DFT results

Within LAK on r²SCAN geometries, a Ga atom (bonded to 4 O; 2.47 Å from the defect) at an O vacancy holding two H (charge +2; as one H on metal and a hydroxyl; the missing O was bonded to 2 In, 1 Ga and 1 Zn; nearest metals Ga at 1.7 Å, Zn at 2.0 Å, In at 2.6 Å, In at 2.9 Å and Ga at 3.1 Å) in amorphous InGaZnO4 of low density (5.53 g/cm³) (remark: such values missed their lab check; a learned potential made the glass) is found to have a ⁷¹Ga quadrupolar coupling constant C_Q of 38.2 MHz.